Calculated properties

tetragonal CaPt2Ga2(100) (space group I4/mmm), 4.1 Å film; GGA-PBEsol; vacuum work function: 3.76 eV
tetragonal WPt5Cu4(110) (space group P4/mmm), 3.9 Å film; HSE; vacuum work function: 5.07 eV